Computed values

crystal, system, method, kinetic energy of the H along the normal (at 2.05 fs) [eV], kinetic energy of the H along the normal (at 4.59 fs) [eV], kinetic energy of the H along the normal (at 8.18 fs) [eV], kinetic energy of the H along the normal (at 14.9 fs) [eV], kinetic energy of the H along the normal (at 49.8 fs) [eV], kinetic energy of the H along the normal (at 73.58 fs) [eV]
pristine Si(100) in the p(2×2) buckled-dimer reconstruction after an uptake of 5.1 HCl nm⁻², "recoil ejection of H from the surface, kick along the outward normal to the H atom, which has 1 H-Si bond to the surface and lies 0.81 Å below the highest atom, 1.18 nm² cell at 0 K, one trajectory after a recoil of 3.906 eV", r2SCAN molecular dynamics, 2.97, 1.48, 0.56, 0.14, 0.00, 0.09